Simulation summary

r2SCAN meta-GGA gives Rh3CuAl4 (Pmmm) a bulk modulus of 192 GPa.
r2SCAN meta-GGA predicts that cubic HoB₁₂ (Fm3̄m, #225) has a bulk modulus of 225 GPa.
r2SCAN+rVV10 predicts that orthorhombic C₃H₁₀CdCl₃N (Pnma, #62) has a bulk modulus of 16 GPa.
r2SCAN+rVV10 predicts that BaMgBiSb (I4/mmm) has a bulk modulus of 37 GPa.
r2SCAN+rVV10 gives monoclinic AgC₂O₂ (P2₁/c, #14) a bulk modulus of 43 GPa.
r2SCAN meta-GGA gives Na2Ca4ZrNbSi4O17F (P21) a bulk modulus of 106 GPa.
r2SCAN meta-GGA predicts that Ta5W4 (I4/mmm) has a bulk modulus of 248 GPa.
r2SCAN meta-GGA gives orthorhombic Ba₂VS₃F₂ (Pnma, #62) a bulk modulus of 45 GPa.